gas-phase conversion of WOCl4 to WO(PH2)Cl3 via protonolysis by PH3 with release of HCl by ωB97X-D3(BJ) => d(W–P) of the new bond in the first product 2.48 Å, MBO of the newly formed W–P bond in product 1 1.04, Hirshfeld charge of W in the first product 0.61 e, length of the new hydrogen–chlorine bond in the second reaction product 1.28 Å, Mayer bond order between the newly bonded H and Cl atoms in the second product 0.99